Calculated properties

Q: What does r²SCAN+rVV10 give for triclinic C14H16O4 (P-1)?
A: The ⟨q_Bader⟩(C) is 0.24 e, the ⟨q_Bader⟩(H) is 0.08 e and the ⟨q_Bader⟩(O) is -1.18 e.

Task: estimate the HSE06 result for trigonal TlYHgF6 (P312).
Answer: computed Eg (direct) 4.42 eV, computed energy gap including spin-orbit interaction 4.25 eV and computed direct band gap with SOC 4.40 eV

Q: What does r2SCAN give for La2Cu4Ga3Al (P-4m2)?
A: The Vzz at the La nucleus is 5.97 ×10²¹ V/m², the EFG asymmetry (La) is 0.27, the magnitude of the La quadrupole coupling constant is 29.8 MHz, the position of the highest-frequency peak in the lanthanum NQR spectrum is 6.33 MHz, the Vzz at the Al nucleus is -1.63 ×10²¹ V/m² and the EFG asymmetry (Al) is 0.00.

Q: What does r²SCAN + spin-orbit coupling give for monoclinic SrGeI4 (C2/m)?
A: The valence-band spin-splitting energy is 0.00 meV, the valence-band spin-splitting strength αv is 0.00 eV Å, the SOC-induced conduction-band spin splitting is 0.00 meV and the coefficient α of the linear-in-k spin splitting in the conduction band is 0.00 eV Å.

Task: estimate the r2SCAN result for monoclinic BiCu2F6 (C2/m).
Answer: Cu magnetic moment 0.43 μ_B

Q: What does r²SCAN shifted to the HSE06 gap give for tetragonal Li3AmO4 (I4/mmm)?
A: The threshold energy for direct absorption of 1 per micrometer is 3.20 eV, the computed energy difference ΔE (absorption onset minus band gap) is 0.12 eV, the threshold energy for direct absorption of 10 per micrometer is 3.38 eV, the α at 589 nm (direct transitions only) is 0.00 per μm and the ideal solar conversion efficiency of a 0.5 micron thick PV cell without phonon-assisted absorption is 2.3 %.

Task: estimate the r2SCAN result for tetragonal Cu2PtAl (I-4m2).
Answer: compression modulus 184 GPa

Task: estimate the r2SCAN result for tetragonal CaRh2Ga2 (I4/mmm).
Answer: lightness (L*) 78, CIE 1976 a* coordinate 1, b* 2 and C* (CIELAB color) 3

Q: What does r2SCAN give for orthorhombic Ca3PbF2 (Cmcm)?
A: The energy above the convex hull is 5 meV per atom, the atomisation energy per atom is 4.28 eV atom⁻¹, the density is 4.37 g/cm³ and the E_form (SOC) is -2.480 eV atom⁻¹.

Task: estimate the r2SCAN result for Na4BaPd3F12 (Im-3).
Answer: Vzz at the Na nucleus 0.37 ×10²¹ V/m², EFG asymmetry (Na) 0.00, magnitude of the Na quadrupole coupling constant 0.921 MHz, position of the highest-frequency peak in the sodium NQR spectrum 0.460 MHz, Vzz at the Ba nucleus 0.00 ×10²¹ V/m² and Vzz at the F nucleus 13.3 ×10²¹ V/m²

Q: What does r2SCAN give for tetragonal K2Zn6O7 (P4_2/mnm)?
A: The mean Bader atomic volume of potassium is 17.2 Å³, the mean Bader atomic volume of zinc is 10.6 Å³ and the mean Bader atomic volume of oxygen is 13.7 Å³.

Task: estimate the r2SCAN result for CdZnS2 (P-4m2).
Answer: G-modulus 24.2 GPa, Young's modulus (Y) 65.0 GPa, transverse contraction ratio 0.34, density 4.50 g/cm³, K 68.6 GPa and elastic anisotropy (universal index) 0.97